First-principles data

Task: estimate the HSE06 ΔSCF on r2SCAN+rVV10 geometries result for a C atom (in a molecule with no bond to the surface; bonded to H and 2 C) of intact adsorbed hexafluoroacetylacetone (enol) on silanol-terminated SiO2 (α-cristobalite, (101) face) with 4.9 single ≡Si–OH sites per nm² (coverage 0.61 per nm²) (remark: its lab check passed, but had no case like this).
Answer: core-level C 1s binding energy (from the vacuum level of the adsorbate-free surface, calibrated to one measured line) 291.82 eV